First-principles data

[SOGGA] S3SeTaW [P1, no. 1]: mean density of states in a window of roughly ±0.4 eV centred on EF = 0.457 states/eV per atom
[DFT-PBEsol] Zr2Ti2MoC4 [Cm]: mean density of states in a window of roughly ±0.4 eV centred on EF = 0.448 states/eV per atom, ΔE_mix vs. I4/m Ti4MoC4 and I4/m Zr4MoC4 = 55.98 meV per atom
[TM] U3Si [I4/mcm], Ge substituting for Si, 25% Ge: mean density of states in a window of roughly ±0.4 eV centred on EF = 2.173 states/eV per atom
[DFT-PBEsol] Ge4Ni2Pd [R-3m, no. 166], neutral V(Ge) (6-fold site), supercell of 28 atoms: mean density of states in a window of roughly ±0.4 eV centred on EF = 0.377 states/eV per atom
[DFT-PBEsol] Hf4Sc3Zr4 [Immm, no. 71]: mean density of states in a window of roughly ±0.4 eV centred on EF = 1.362 states/eV per atom, Voigt–Reuss–Hill shear modulus = 37.20 GPa, E_Hill = 97.39 GPa, Voigt-Reuss-Hill Poisson ratio ν_VRH = 0.309, vL (polycrystal) = 4.034 km/s, polycrystalline transverse sound velocity = 2.120 km/s
[hybrid DFT (HSE06)] Au6CuV [Pmmm, no. 47], neutral Va(Au) (site 2 of 4), supercell of 32 atoms: mean density of states in a window of roughly ±0.4 eV centred on EF = 0.319 states/eV per atom, net magnetic moment of the simulation cell (spin only) = 0.000 μ_B, maximum local spin moment = 2.688 μ_B
[HSE12s] TiMo3Te8 [P-6m2], neutral Mo vacancy (site 2 of 2), 36-atom cell: mean density of states in a window of roughly ±0.4 eV centred on EF = 0.367 states/eV per atom
[TM] BaInPd [P2_13, no. 198]: mean density of states in a window of roughly ±0.4 eV centred on EF = 0.670 states/eV per atom